6-layer stack of BN in Ab Bc Ab Ca Ab Bc stacking, sites lettered from the bottom, anions in capitals; optB86b-vdW (remark: not checked against measurements); mean electrostatic potential at layer 2's atoms minus layer 1's (from the bottom) 156.9 mV; mean electrostatic potential at layer 3's atoms minus layer 2's (from the bottom) -138.6 mV; mean electrostatic potential at layer 4's atoms minus layer 3's (from the bottom) -140.9 mV; mean electrostatic potential at layer 5's atoms minus layer 4's (from the bottom) 139.5 mV; mean electrostatic potential at layer 6's atoms minus layer 5's (from the bottom) 117.8 mV